DFT results

| compound | space group | system | functional | Cu displacement from the ideal lattice site [Å] |
|---|---|---|---|---|
| 4H-carborundum | No. 186 | Cu dopant on a Si site, 4H, Si(h) site, neutral charge state, 3 unpaired electrons | r2SCAN meta-GGA | 0.01 |